DFT results

TiCrC (R3m) was studied in SevenNet-l3i5 (machine-learned potential), where its shear modulus (Hill average) equals 52.09 GPa, its Young's modulus (Hill average) equals 140.3 GPa, its elastic constant C11 equals 244.3 GPa, its elastic constant C12 equals 123.7 GPa, its elastic constant C13 equals 105.3 GPa and its elastic constant C33 equals 220.8 GPa.
Zr2Ni2Cu (C2/c) was studied in EAM (force field), where its shear modulus (Hill average) equals 44.86 GPa, its Young's modulus (Hill average) equals 120.9 GPa, its Poisson's ratio (Hill average) equals 0.348, its longitudinal speed of sound in a polycrystal equals 4.845 km/s, its transverse speed of sound in a polycrystal equals 2.340 km/s and its elastic Debye temperature equals 319.4 K.